{"compound": "diamond cubic elemental silicon", "space_group": "Fd-3m", "system": "tantalum on a lattice site, neutral, 1 unpaired electron, 1e20 defects/cm³", "method": "r2SCAN + T-matrix and Boltzmann transport", "remark": "this method missed its lab check; leaves out scattering by the defect's spin or reorientation; rough, as its electronic state depends on the k-points; sensitive to a small gap between the defect's levels", "mean inverse phonon lifetime at 1 THz from defect-induced force-constant changes alone [ns⁻¹]": 0.67, "mean inverse phonon lifetime at 1.5 THz from defect-induced force-constant changes alone [ns⁻¹]": 3.9, "mean inverse phonon lifetime at 2 THz from defect-induced force-constant changes alone [ns⁻¹]": 16, "mean inverse phonon lifetime at 3 THz from defect-induced force-constant changes alone [ns⁻¹]": 170, "mean inverse phonon lifetime at 4 THz from defect-induced force-constant changes alone [ns⁻¹]": 210, "mean inverse phonon lifetime at 6 THz from defect-induced force-constant changes alone [ns⁻¹]": 100}